| formula | case | method | remark | C 1s core-level binding energy (CLBE, from the surface's pre-adsorption vacuum level, aligned to one measured peak) [eV] |
|---|---|---|---|---|
| α-quartz SiO2(0001) with 9.7 geminal silanols per nm² | C atom (in C4H12N, which has no bond to the surface; bonded to 3 H and C; one of 2 alike) of reacted HNEt2 (turned into C4H12N (with H from the slab, with no bond to the surface)), coverage 0.70 per nm² | PBEsol ΔSCF on r²SCAN+rVV10 geometries | its lab check passed, but had no case like this; other products may be lower | 290.97 |
| surface-hydroxylated anatase TiO2(001) (4.7 OH_t/nm²) | C atom (in C7H18NSi, which has no bond to the surface; bonded to 2 H and 2 C; one of 2 alike) of reacted trimethyl(pyrrolidino)silane (turned into C7H18NSi (with H from the slab, with no bond to the surface)), surface coverage 0.78 nm⁻² | PBEsol ΔSCF on r²SCAN+rVV10 geometries | its lab check passed, but had no case like this; the real surface's full reconstruction is left out; other products may be lower | 290.92 |